Simulation summary

C5H6 adsorbate on the aluminum-terminated NiAl (100) surface by optB88-vdW//rev-vdW-DF2 (remark: the same calculation in rev-vdW-DF2 missed its lab check on binding energies) → harmonic free energy of adsorption at 10 Pa (200 °C) -1.37 eV, harmonic free energy of adsorption at 10 Pa (300 °C) -1.08 eV, harmonic free energy of adsorption at 10 Pa (400 °C) -0.79 eV
Al(N(CH3)2)2(iPr-amd) adsorbed on Al/Cu-terminated θ-CuAl2(101), iPr-amd: N,N'-diisopropylacetamidinate by r2SCAN+rVV10//rev-vdW-DF2 (remark: the same calculation in rev-vdW-DF2 missed its lab check on binding energies) → harmonic free energy of adsorption at 10 Pa (200 °C) -0.42 eV, harmonic free energy of adsorption at 10 Pa (300 °C) -0.05 eV, harmonic free energy of adsorption at 10 Pa (400 °C) 0.31 eV